Computed values

crystal; space group; functional; E_form [eV atom⁻¹]
ScZnCsF6; P312, no. 149; SevenNet-l3i5 (machine-learned potential); -3.23